Simulation summary

Compound, Case, Functional, Remark, Indium-115 quadrupolar coupling C_Q [MHz], Quadrupolar asymmetry parameter η_Q
amorphous In-Zn oxide (In:Zn = 1:5), "In atom (bonded to 5 O; 3.95 Å from the defect) at an O vacancy (charge 0; the missing O was bonded to 1 In and 3 Zn; nearest metals Zn at 1.5 Å, Zn at 2.0 Å, Zn at 2.4 Å, In at 2.5 Å and Zn at 3.1 Å)", r²SCAN, "such values missed their lab check, which had only other elements; a learned potential made the glass", -143, 0.79